{"formula": "ordered In₀.₄Ga₀.₆P₀.₈As₀.₂", "sg": "Imm2, No. 44", "case": "V_P× defect (site 2 of 4), supercell size: 30 atoms", "xc": "HSE06", "calculated largest eigenvalue gap in the neighborhood of the Fermi level [eV]": 0.567, "calculated energy separation between the highest filled and lowest empty states [eV]": 0.000}
{"formula": "ordered Cd₀.₂₅Zn₀.₇₅S₀.₅Te₀.₅", "sg": "P4̄m2, No. 115", "xc": "HSE06", "calculated largest eigenvalue gap in the neighborhood of the Fermi level [eV]": 1.802, "calculated energy separation between the highest filled and lowest empty states [eV]": 1.802}